Computed values

* hexagonal strontium nickelate, -1.5% uniaxial strain along [1-100]: HISS (remark: doubtful) electron effective mass 1.25 m_e
* O8 Ru1 Si3 [Immm]: SevenNet-l3i5 (machine-learned potential) E_f -2.09 eV/atom
* hafnium cobalt germanide (HfCoGe) [Pnma], +1.5% uniaxial strain along [010]: BEEF-vdW cell volume per atom 15.4 Å³/atom
* B4 In1 N2 P3 [R3m]: r2SCAN+rVV10 cell volume per atom 11.2 Å³/atom
* C3 Si1 Ti8 [R-3m], +1.2% biaxial strain in the (10-10) plane: DFT-PBEsol density of states within about 0.4 eV of the Fermi energy 0.715 states/eV per atom, ΔE vs. the undeformed cell 2.511 meV per atom, average in-plane normal stress (+ tensile, − compressive) 2.414 GPa
* ordered Mo3Sn0.5Si0.5 [P4/mmm]: PET-MAD-S 1.6 (machine-learned potential) shear modulus (VRH average) 62.89 GPa, modulus of elasticity (Hill average) 171.3 GPa, elastic stiffness constant C11 284.3 GPa, elastic stiffness constant C12 170.8 GPa, elastic stiffness constant C13 163.3 GPa, elastic stiffness constant C33 296.6 GPa
* F1 Mg1 P1 Sr1 [P4/nmm]: r2SCAN+rVV10 theoretical density 3.435 g/cm3, mean distance to the closest neighbouring atom 2.526 Å, lattice parameter a 4.173 Å, c-axis length 8.989 Å, mean distance between the strontium site and the 4 closest atoms 2.483 Å
* Pt5InGe [P4/mmm], -1.5% biaxial strain in the (001) plane: r2SCAN-L density of states within about 0.2 eV of the Fermi energy 0.402 states/eV per atom
* As1 Hg1 Sb1 Sr2 [Cmc21]: DFT-r2SCAN theoretical bandgap 0.19 eV
* SbOI (antimonyl iodide) [P4/nmm]: rev-vdW-DF2 cell volume per atom 23.2 Å³/atom
* scandium titanium niobium germanide (Sc2TiNbGe2) [P-4m2]: PET-OMAD-S (machine-learned potential) cell volume per atom 18.2 Å³/atom
* Bi2YInO6 [Pc], -1.2% biaxial strain in the (001) plane: DFT-r2SCAN lattice parameter a 5.633 Å, lattice parameter b 6.015 Å, c-axis length 10.25 Å, theoretical density 8.128 g/cm3, mean distance to the closest neighbouring atom 2.179 Å, shortest In–X distance (X in the first shell) 2.140 Å
* indium telluride (InTe2) [P-3m1]: EV93 density of states within about 0.2 eV of the Fermi energy 0.598 states/eV per atom, mean Fermi velocity ⟨v_F⟩ 6.911 10⁵ m/s
* HfMnCoRh [F-43m]: DFT-r2SCAN theoretical bandgap 0.00 eV
* tin mercury selenide (SnHg3Se4) [I4/mmm]: DFT-PBEsol density of states within about 0.2 eV of the Fermi energy 0.273 states/eV per atom
* platinum silicide (PtSi4) [Ccce], at 5 GPa: HSE12s theoretical bandgap 0.00 eV